At the PBE level, orthorhombic tantalum oxide (Ta2O5) (Cmmm) shows a hole effective mass (harmonic mean over directions) of 2.152 m0.